DFT results

Task: estimate the r2SCAN+rVV10 result for the reaction Ge-Se + HF → Ge-F + H-Se of one molecule with one Ge-Se bond in amorphous GeSe2 (at one 2.38 Å bond picked as typical, with the attacked Ge bonded to 4 Se, and the leaving Se to 2 Ge at an angle of 80° to the bond, with the molecule beside it, before it reacts) (remark: a learned potential made the glass).
Answer: Ge(attacked)–Se(leaving) distance 2.40 angstrom, d(Ge–F) between the attacked atom and the F from the molecule 4.04 angstrom, distance of the transferred hydrogen atom from the molecule's fluorine atom 0.95 angstrom and distance of the transferred hydrogen atom from the leaving selenium atom 2.24 angstrom